Computed values

Compound	Symmetry	Theory	Energy of formation [eV per atom]
BaPtGa$_{2}$	No. 63	r2SCAN meta-GGA	-0.79
CsY(SeO$_{3}$)$_{2}$	No. 205	r2SCAN meta-GGA	-1.93
CaFeIn4	Pmma	r2SCAN meta-GGA	-0.18
TaNbFe$_{2}$B$_{2}$	No. 38	r2SCAN meta-GGA	-0.53
Rb$_{4}$CoO$_{4}$	No. 2	r2SCAN+U	-1.40
MgPdSn	No. 62	r2SCAN meta-GGA	-0.46
LaSbO$_{4}$	No. 14	r2SCAN meta-GGA	-2.58
Y$_{2}$Pd$_{3}$Ag$_{4}$	No. 12	r2SCAN meta-GGA	-0.47
La3NbSb5	P63/mcm	r2SCAN+rVV10	-1.08
K$_{3}$RhO$_{4}$	No. 2	r2SCAN meta-GGA	-1.29
LiBaAs	No. 187	r2SCAN+rVV10	-1.15
Y$_{2}$HfPt$_{4}$Ga$_{3}$	No. 115	r2SCAN meta-GGA	-1.06
BaYb2Si3O10	P21/m	r2SCAN meta-GGA	-3.30
Tl$_{3}$CeDy$_{2}$S$_{6}$	No. 12	r2SCAN+rVV10	-1.71
Cs$_{2}$PaNpSe$_{6}$	No. 225	r2SCAN+rVV10	-1.52
ScGa$_{2}$AlS$_{6}$	No. 15	r2SCAN meta-GGA	-1.22
LaMgPd$_{2}$Ga	No. 119	r2SCAN meta-GGA	-0.75
Rb$_{3}$Tl$_{3}$GeO$_{8}$	No. 166	r2SCAN meta-GGA	-1.24
Zr$_{2}$Cu$_{2}$Ag	No. 127	r2SCAN meta-GGA	-0.11
Au3InSn	P21/m	r2SCAN meta-GGA	-0.11
Hf$_{3}$Ag$_{4}$	No. 139	r2SCAN meta-GGA	-0.07
Sr$_{8}$Ru$_{3}$N$_{8}$	No. 12	r2SCAN meta-GGA	-0.69
Mn2Pd3CuIn2	R3m	r2SCAN meta-GGA	-0.43
Ce$_{3}$NiGe$_{2}$	No. 62	r2SCAN meta-GGA	-0.77
MoNi$_{5}$Pt$_{6}$	No. 65	r2SCAN meta-GGA	-0.17
La$_{2}$Ni$_{3}$	No. 64	r2SCAN meta-GGA	-0.27
La$_{2}$NiIr$_{4}$Ge$_{3}$	No. 115	r2SCAN meta-GGA	-0.76
LiSi2B	P42/nmc	r2SCAN meta-GGA	-0.16
C$_{13}$H$_{15}$ClMoO$_{3}$	No. 2	r2SCAN+rVV10	-0.29
Nb$_{3}$B$_{4}$	No. 71	r2SCAN meta-GGA	-0.84
HoAu$_{4}$	No. 87	r2SCAN meta-GGA	-0.65
Ti6NbIr5	Immm	r2SCAN meta-GGA	-0.86